Computed values

1. SrCeN2 [I41/amd]: DFT (r2SCAN) magnetic moment 0.00 μB per atom
2. Na2CrO4 [Fd-3m]: DFT (r2SCAN) magnetic moment 0.00 μB per atom
3. FeZn11Ga2 [C2/m]: DFT-PBE magnetic moment 0.00 μB per atom
4. monoclinic LaSrBaI<sub>7</sub> [C2/m]: r2SCAN+rVV10 magnetic moment 0.00 μB per atom
5. monoclinic K<sub>2</sub>GeSi [C2/c]: DFT (r2SCAN) magnetic moment 0.00 μB per atom
6. orthorhombic CsNO<sub>2</sub> [Cmcm]: r2SCAN+rVV10 magnetic moment 0.00 μB per atom
7. cubic GdAgRb<sub>2</sub>Cl<sub>6</sub> [Fm-3m]: r2SCAN+rVV10 (remark: the magnetic order is undecided) magnetic moment 0.70 μB per atom
8. BaGe2 [Cmcm]: DFT (r2SCAN) magnetic moment 0.00 μB per atom
9. monoclinic VHgAgO<sub>4</sub> [C2]: DFT-PBE magnetic moment 0.00 μB per atom
10. KCrCl3 [C2/c]: r2SCAN+U+rVV10 magnetic moment 0.80 μB per atom
11. trigonal Sn<sub>4</sub>NbTh<sub>3</sub>Ge [P-31m]: DFT (r2SCAN) magnetic moment 0.00 μB per atom
12. NaErO2 [C2/c]: DFT (r2SCAN) (remark: 4f moments left out) magnetic moment 0.00 μB per atom